monoclinic BaPd<sub>2</sub>F<sub>8</sub> (C2/m) / r²SCAN / Pd–F nearest-neighbor distance 1.92 Å / Ba–F nearest-neighbor distance 2.61 Å
Mg8Ni4B (Fd-3m) / r²SCAN / Ni–B nearest-neighbor distance 1.91 Å / Mg–B nearest-neighbor distance 2.57 Å / Mg–Ni nearest-neighbor distance 2.64 Å
cubic Zr<sub>2</sub>CoRu (Fm-3m) / r²SCAN / Zr–Co nearest-neighbor distance 2.81 Å / Zr–Ru nearest-neighbor distance 2.81 Å
hexagonal La<sub>2</sub>Ru<sub>12</sub>As<sub>7</sub> (P-6) / r²SCAN / Ru–As nearest-neighbor distance 2.31 Å / La–As nearest-neighbor distance 3.08 Å
cubic zinc difluoride (Pa-3) / r²SCAN / Zn–F nearest-neighbor distance 2.05 Å
SrGeP2 (C2/c) / r²SCAN / Ge–P nearest-neighbor distance 2.31 Å / Sr–P nearest-neighbor distance 3.02 Å
orthorhombic TlAg<sub>2</sub>TaS<sub>4</sub> (Ama2) / r2SCAN+rVV10 / Ta–S nearest-neighbor distance 2.28 Å / Ag–S nearest-neighbor distance 2.50 Å / Tl–S nearest-neighbor distance 3.17 Å
orthorhombic Y<sub>3</sub>Mn<sub>2</sub>Sn<sub>7</sub> (Cmmm) / r²SCAN / Mn–Sn nearest-neighbor distance 2.56 Å / Y–Sn nearest-neighbor distance 3.21 Å
Tl3InO6 (R-3) / r²SCAN / In–O nearest-neighbor distance 2.16 Å / Tl–O nearest-neighbor distance 2.22 Å
tetragonal PtGa<sub>5</sub> (I4/mcm) / r²SCAN / Pt–Ga nearest-neighbor distance 2.47 Å / first-neighbor distance r(Ga–Ga) 2.62 Å
monoclinic La<sub>6</sub>C<sub>2</sub>O<sub>2</sub>N (C2/m) / r²SCAN / La–N nearest-neighbor distance 2.50 Å / La–C nearest-neighbor distance 2.53 Å / La–O nearest-neighbor distance 2.63 Å
NiSbS (Pmn21) / r²SCAN / Ni–S nearest-neighbor distance 2.34 Å / Ni–Sb nearest-neighbor distance 2.54 Å
tetragonal Ca<sub>2</sub>Rh<sub>5</sub>SnB<sub>2</sub> (P4/mbm) / r²SCAN / Rh–B nearest-neighbor distance 2.19 Å / Rh–Sn nearest-neighbor distance 2.77 Å / Ca–B nearest-neighbor distance 2.80 Å
monoclinic Na<sub>4</sub>CoTeO<sub>6</sub> (P2/c) / r2SCAN+U / Te–O nearest-neighbor distance 1.92 Å / Co–O nearest-neighbor distance 2.09 Å / Na–O nearest-neighbor distance 2.27 Å
tetragonal TiMnGa<sub>5</sub> (P4/mmm) / r²SCAN / Mn–Ga nearest-neighbor distance 2.49 Å / first-neighbor distance r(Ga–Ga) 2.80 Å / Ti–Ga nearest-neighbor distance 2.80 Å
Ba8AgAu4 (C2/m) / r²SCAN / first-neighbor distance r(Au–Au) 3.10 Å / Ba–Au nearest-neighbor distance 3.22 Å / Ba–Ag nearest-neighbor distance 3.63 Å
monoclinic CaUI<sub>6</sub> (C2/c) / r2SCAN+rVV10 / U–I nearest-neighbor distance 3.01 Å / Ca–I nearest-neighbor distance 3.11 Å
orthorhombic Ac<sub>3</sub>AlS<sub>6</sub> (Cmc2<sub>1</sub>) / r2SCAN+rVV10 / Al–S nearest-neighbor distance 2.26 Å / Ac–S nearest-neighbor distance 2.87 Å
Fe6CoIr5 (Immm) / r²SCAN / Fe–Co nearest-neighbor distance 2.54 Å / Fe–Ir nearest-neighbor distance 2.56 Å
hexagonal Ba<sub>4</sub>Au<sub>3</sub>Ge<sub>5</sub> (P-6m2) / r²SCAN / Au–Ge nearest-neighbor distance 2.58 Å / first-neighbor distance r(Ge–Ge) 2.58 Å / Ba–Au nearest-neighbor distance 3.51 Å
Tl4Ac3ScS8 (R-3m) / r2SCAN+rVV10 / Sc–S nearest-neighbor distance 2.69 Å / Ac–S nearest-neighbor distance 2.94 Å / Tl–S nearest-neighbor distance 3.21 Å
orthorhombic La<sub>2</sub>Pt<sub>5</sub>Ga<sub>4</sub> (Fmmm) / r²SCAN / Pt–Ga nearest-neighbor distance 2.51 Å / La–Ga nearest-neighbor distance 3.23 Å
tetragonal SrVCoP<sub>2</sub> (I-4m2) / r²SCAN / Co–P nearest-neighbor distance 2.31 Å / V–P nearest-neighbor distance 2.31 Å / Sr–P nearest-neighbor distance 3.23 Å
monoclinic CsLaP<sub>4</sub>O<sub>12</sub> (P2<sub>1</sub>) / r²SCAN / P–O nearest-neighbor distance 1.48 Å / La–O nearest-neighbor distance 2.43 Å / Cs–O nearest-neighbor distance 3.05 Å